Calculations on the (001) surface of Cs2Cd3Te4 (Ibam) with r²SCAN+rVV10 yield an ionization potential of 3.09 eV.
Calculations on the (103) BaLaO surface (P4/nmm) with r²SCAN+rVV10 yield a surface energy of 0.55 J/m².
Calculations on the (0001) Sr₂Bi₂Te₅ surface (P3̄m1) with r²SCAN+rVV10 yield a semilocal electron affinity of 4.47 eV and a semilocal ionisation energy of 5.27 eV.
With r2SCAN meta-GGA, we obtain for ZrNb₂ (I4/mmm) a net moment of 0.00 μB per atom.
With r²SCANh, we obtain for Y₂₇SnN₂₆ (Fm3̄m) (remark: the magnetic order is undecided) a largest atomic moment of 0.31 μB and a magnetisation of 0.02 T.
Calculations on Ag₃V₄O₁₂ (P1) with r²SCAN+U+rVV10 yield an energy of formation of -1.75 eV per atom.
With r2SCAN meta-GGA, we obtain for the (112̄4) TiIrZn surface (P6₃/mmc) a surface energy of 1.73 J/m².
With r2SCAN meta-GGA, we obtain for the (01-18) surface of Hf4CN3 (R-3m) an adsorption energy of whole H2 in r2SCAN of -0.13 eV.
With r²SCAN+rVV10, we obtain for A15 trimolybdenum silicide a density of 9.06 g/cm³, an energy above competing phases of -64 meV/atom, a cohesive energy of 6.04 eV/atom and a states at Fermi level of 0.43 per eV per atom. Experimentally, it has a density of 8.9 g/cm³ (A15).
With HSE06 hybrid DFT, we obtain for orthorhombic perovskite CaVO₃ a calculated band gap of 1.66 eV.
With r2SCAN meta-GGA, we obtain for the (0001) Na₂Mg₃Br₈ surface (R3̄m) an ionization potential of 5.80 eV.
Calculations on Al2SbAs (I-42d) with derived from a search for surface states (r²SCAN+rVV10) (remark: may differ on a face or cut of like energy) yield a share of the crystal's semilocal gap that the face keeps of 70 %.
Calculations on CeNi4In (F-43m) with r2SCAN meta-GGA yield a shear modulus of 56 GPa and a Young's modulus of 150 GPa.
Calculations on a neutral O vacancy in TlV4O10 (C2/m) (O-rich) with r²SCAN+U yield a defect formation energy of 1.97 eV.
With r2SCAN meta-GGA, we obtain for the (110) elemental potassium surface (Im3̄m) a surface energy of 0.12 J/m². Experimentally, K (Im-3m) has a mean surface energy of 0.12 J/m².
With r2SCAN meta-GGA, we obtain for interstitial As in Pt2Te (P63/mmc) a volume that one added As atom takes up of 30.0 Å³ and a change of the cell's net moment with one As atom added of 0.00 μB.
With r2SCAN meta-GGA, we obtain for rock-salt CdS (Fm-3m) a density of 5.92 g/cm³, an energy above competing phases of 84 meV/atom and a cohesive energy of 2.73 eV/atom. When CdS (P63mc) is measured, the cohesive energy is 538 kJ/mol (heats of formation). When CdS (greenockite, hexagonal, P63mc) is measured, the density is 4.82 g/cm³.
Calculations on BaMg₆Si₂ (P4/mmm) with r2SCAN meta-GGA yield a bulk modulus of 46 GPa.
Calculations on Th₃GeTe₂ (Fddd) with r²SCAN+rVV10 yield a volume of 30.3 Å³ per atom.
Calculations on the (111) CuCd₂InS₄ surface (I4̄2m) with r2SCAN meta-GGA (remark: may be polar) yield a surface energy of 0.65 J/m².
With an optimally tuned hybrid (PBE-based), we obtain for Cd₄TeSe₃ (Pmm2) a tuned share of exact exchange at short range of 34.0 % and a spread of the Wannier function that it's tuned on of 3.42 Å².
Calculations on Ta₆Nb₃Te₂S₃ (P2₁/m) with r2SCAN meta-GGA yield a density of 10.68 g/cm³, an energy above competing phases of 13 meV/atom, a cohesive energy of 6.33 eV/atom and a states at Fermi level of 0.46 per eV per atom.
Calculations on Li₄Pd₃Ga (Im3̄m) with r2SCAN meta-GGA yield an energy of formation of -0.41 eV per atom.
Calculations on Mg₃Ni₃MnO₈ (R3̄m) with r²SCAN+U yield a shear modulus of 104 GPa and a Young's modulus of 259 GPa.